First-principles data

ordered Si0.5Ge0.5 (P-4m2, #115), Sn_{Ge} defect (next to 2 Ge and 2 Si), 1/32 substitution by DFT-r2SCAN → substitution energy 0.47 eV
Ta3WMn2 (P4/mmm), (101) surface, 11.7 Å film by r2SCAN+rVV10 → theoretical band gap 0.00 eV
Ga6Cu6Zr (Immm, #71) by OFR2 (remark: doubtful: it includes the strain energy of another functional's geometry) → formation energy -0.26 eV/atom
Sc5PtNi4 (P4/mmm), (110) surface, 8.9 Å film by r2SCAN+rVV10 → work function 3.62 eV
KTaO3 (Cmmm), neutral O vacancy (site 3 of 3), 30-atom cell, from the pure elements by MACE-MPA-0+D3(BJ) (machine-learned potential) → formation energy 5.99 eV
KFrCl2 (R-3m, #166), Ba_{K} defect, 1/7 substitution by r2SCAN+rVV10 → substitution energy 0.34 eV
Bi4Y5Se (100) surface (I4/m, #87), 14.5 Å thick film by DFT-PBEsol → density of states within about 0.2 eV of the Fermi level 0.251 states/eV per atom
HgTeCl, V_{Cl}^{×} defect in a sheet, 36-atom supercell, elemental reference states by DFT-HSE06 (remark: doubtful: it includes the strain energy of another functional's geometry) → formation energy 2.69 eV
YLaP2 (P4/mmm, #123), V_{P}^{×} defect (next to 2 La and 4 Y), 32-atom supercell by DFT (LDA) → density of states within about 0.4 eV of the Fermi level 0.267 states/eV per atom
MnP-type NiSi (Pnma), (001) surface, 11.0 Å film by MACE-MPA-0 (machine-learned potential) → surface energy 1.89 J/m2
Cd3Mg3Se5Te (P3m1, #156), As_{Se} defect (site 5 of 5), 1/20 substitution by DFT-HSE06 (remark: doubtful) → net spin moment of the cell 1 μB
MgRbSb (P4/nmm, #129), V_{Sb}^{×} defect, 48-atom supercell by DFT-r2SCAN → mean outward shift of the defect site's first shell of neighbours -0.080 Å, largest shift of a host atom 0.083 Å
ordered YGa1.5Al1.5 (R-3m, #166), Y_{Ga}^{×} defect, 32-atom supercell by HISS → density of states within about 0.4 eV of the Fermi level 0.298 states/eV per atom
AlV2C MAX phase, Se_{C} defect, 1/8 substitution by vdW-DF3-opt2 (remark: doubtful: it includes the strain energy of another functional's geometry) → substitution energy 4.00 eV
NiCuO2 (I4_122, #98) by r2SCAN+rVV10 → theoretical band gap 0.00 eV; vs lab value: NiCuO2 (phase not stated): band gap 2.4 eV (sol-gel film on p-Si)
Hg3Zn3SeTe5 (Pm), Sb substituting for Hg (site 2 of 3), 1 in 6 by DFT-HSE06 → theoretical widest gap near the Fermi level 0.910 eV, theoretical gap between filled and empty levels 0.000 eV
Zn5Pd2Ir (100) surface (I4/mmm, #139), 9.7 Å thick film by BLYP → theoretical band gap 0.00 eV
Pd3AuSn2Sb6 (R-3), neutral Pd-on-Sn antisite, 24-atom cell, from the pure elements by DFT-HSE06 (remark: doubtful: it includes the strain energy of another functional's geometry) → formation energy 0.10 eV
Al3PtCa2 (P6_3/mmc, #194) by DFT-PBEsol → density of states within about 0.4 eV of the Fermi level 0.369 states/eV per atom
SrSiAs2O8, (100)-oriented film, ≈12-Å-thick layer with the outermost O substituted by S, indices in the ordered crystal's lattice basis by DFT-r2SCAN → work function 6.97 eV
Pt4Rh (R-3m, #166), Ir_{Pt} defect (next to 12 Pt), 1/28 substitution by DFT-PBEsol → density of states within about 0.4 eV of the Fermi level 1.520 states/eV per atom
Co5Cu2 (R-3m) by r2SCAN+rVV10 → net magnetic moment 1.27 μB/atom
AlHfC2 (P4/mmm, #123) by r2SCAN+SOC → density of states within about 0.2 eV of the Fermi level 0.576 states/eV per atom, mean Fermi velocity 4.484 10⁵ m/s
RbScGeBr6 (P312), (11-20) surface, 7.0 Å film by sX-LDA → theoretical smallest direct gap 3.779 eV
Tl9Pd13 (P-3m1, #164), Pd_{i}^{×} defect, 44-atom supercell by BEEF-vdW → density of states within about 0.4 eV of the Fermi level 0.374 states/eV per atom
Li3BaNb4O12 (Im-3), neutral C interstitial, 40-atom cell, from the pure elements by MACE-MPA-0 (machine-learned potential) → formation energy 4.37 eV
AgV2O6 (P-1, #2) by PBEsol+SOC → net magnetic moment 0.11 μB/atom
V8Al (I4/mmm), (110) surface, 12.6 Å film by DFT-PBEsol → surface energy 2.99 J/m2
VMoS3Se (Cm, #8) by HSE06+D3(BJ) → density of states within about 0.4 eV of the Fermi level 0.333 states/eV per atom
Ag3Au2Pd2 (C2/m, #12) by EAM (force field) (remark: without LO-TO splitting) → highest zone-center phonon frequency 172 cm-1
WTi4Ge3 (101) surface (I4/mcm, #140), 4.5 Å thick film by optB88-vdW → theoretical band gap 0.00 eV
Ti3Se4 (C2/m), (110) surface, 6.7 Å film by DFT-HSE06 (remark: doubtful: it includes the strain energy of another functional's geometry) → surface energy 0.70 J/m2